Calculated properties

[PBEsol+DMFT] Cu4O3 (I41/amd), C substituting for O (site 1 of 2), 1 in 12: maximum PM-phase persistent d-shell moment = 0.824 μ_B, largest instantaneous d-shell magnetic moment = 0.947 μ_B
[PBEsol+DMFT] MnO₆PbTe (P312, #149), F(O), 2.78% F doping (remark: not the ground state): maximum PM-phase persistent d-shell moment = 3.906 μ_B, largest instantaneous d-shell magnetic moment = 3.994 μ_B
[PBEsol+DMFT] D019 MoCo3 (P63/mmc): maximum PM-phase persistent d-shell moment = 0.265 μ_B, largest instantaneous d-shell magnetic moment = 1.770 μ_B
[PBEsol+DMFT] Cu2CrGaO4 (C2/m), Mg substituting for Cu, 1 in 8: maximum PM-phase persistent d-shell moment = 2.922 μ_B, largest instantaneous d-shell magnetic moment = 3.059 μ_B
[PBEsol+DMFT] (101̄1) IrNi₃Pt₃ surface (R3̄, #148), film thickness 11.0 Å: maximum PM-phase persistent d-shell moment = 0.398 μ_B, largest instantaneous d-shell magnetic moment = 1.077 μ_B, quasiparticle mass renormalisation = 1.494
[PBEsol+DMFT] CoHfInIr (Imm2, #44): maximum PM-phase persistent d-shell moment = 0.826 μ_B, largest instantaneous d-shell magnetic moment = 1.559 μ_B, quasiparticle mass renormalisation = 2.564
[PBEsol+DMFT] Ga₂PdSrZn (I4̄m2, #119): maximum PM-phase persistent d-shell moment = 0.016 μ_B, largest instantaneous d-shell magnetic moment = 0.653 μ_B
[PBEsol+DMFT] Al₄Co₂Sc₃ (P6̄, #174): maximum PM-phase persistent d-shell moment = 0.354 μ_B, largest instantaneous d-shell magnetic moment = 1.415 μ_B
[PBEsol+DMFT] K2RuBr6 (C2/m), (110) surface, 11.7 Å film: maximum PM-phase persistent d-shell moment = 1.763 μ_B, largest instantaneous d-shell magnetic moment = 2.151 μ_B
[PBEsol+DMFT] CrIr3 (P63/mmc): maximum PM-phase persistent d-shell moment = 0.507 μ_B, largest instantaneous d-shell magnetic moment = 2.105 μ_B, quasiparticle mass renormalisation = 1.262
[PBEsol+DMFT] Ta2MoSi2 (P4/mbm), (100) surface, 6.5 Å film: maximum PM-phase persistent d-shell moment = 0.000 μ_B, largest instantaneous d-shell magnetic moment = 1.761 μ_B
[PBEsol+DMFT] MnTe₄Ti (P3̄m1, #164), Bi(Ti), 1-in-4 replacement: maximum PM-phase persistent d-shell moment = 3.262 μ_B, largest instantaneous d-shell magnetic moment = 3.465 μ_B
[PBEsol+DMFT] AlCo₆Si (P4/mmm, #123): maximum PM-phase persistent d-shell moment = 0.795 μ_B, largest instantaneous d-shell magnetic moment = 1.566 μ_B
[PBEsol+DMFT] FeIr2 (C2/m), (100) surface, 9.3 Å film (remark: not the ground state): maximum PM-phase persistent d-shell moment = 2.009 μ_B, largest instantaneous d-shell magnetic moment = 2.511 μ_B
[PBEsol+DMFT] Co₂PtTe₄ (Fd3̄m, #227), neutral Pt(Co), supercell of 28 atoms: maximum PM-phase persistent d-shell moment = 0.055 μ_B, largest instantaneous d-shell magnetic moment = 1.326 μ_B
[PBEsol+DMFT] Cu₃Sn (P6₃/mmc, #194), Mn(Cu), 1-in-18 replacement: maximum PM-phase persistent d-shell moment = 3.421 μ_B, largest instantaneous d-shell magnetic moment = 3.575 μ_B
[PBEsol+DMFT] Cu₃MoTi₄ (P4/mmm, #123), Mn(Mo), 1-in-4 replacement: maximum PM-phase persistent d-shell moment = 0.603 μ_B, largest instantaneous d-shell magnetic moment = 1.994 μ_B
[PBEsol+DMFT] Al₄Co₅In (P4/mmm, #123): maximum PM-phase persistent d-shell moment = 0.188 μ_B, largest instantaneous d-shell magnetic moment = 1.349 μ_B, quasiparticle mass renormalisation = 1.462
[PBEsol+DMFT] CrPdPt₂ (P4/mmm, #123): maximum PM-phase persistent d-shell moment = 3.694 μ_B, largest instantaneous d-shell magnetic moment = 3.901 μ_B
[PBEsol+DMFT] CCr₂N₃Ti₂ (R3̄m, #166): maximum PM-phase persistent d-shell moment = 2.298 μ_B, largest instantaneous d-shell magnetic moment = 2.773 μ_B
[PBEsol+DMFT] D019 Fe₃Ge, Pd(Ge), 1-in-6 replacement: maximum PM-phase persistent d-shell moment = 1.779 μ_B, largest instantaneous d-shell magnetic moment = 2.339 μ_B
[PBEsol+DMFT] (110) In₅ScTi₄ surface (P4/mmm, #123), film thickness 8.5 Å: maximum PM-phase persistent d-shell moment = 0.624 μ_B, largest instantaneous d-shell magnetic moment = 1.774 μ_B, quasiparticle mass renormalisation = 1.569
[PBEsol+DMFT] Co₃IrZr₂ (R3̄m, #166), Cu(Ir), 1-in-4 replacement: maximum PM-phase persistent d-shell moment = 0.385 μ_B, largest instantaneous d-shell magnetic moment = 1.516 μ_B
[PBEsol+DMFT] (100) zircon-type holmium chromate surface, film thickness 10.7 Å: maximum PM-phase persistent d-shell moment = 1.722 μ_B, largest instantaneous d-shell magnetic moment = 2.183 μ_B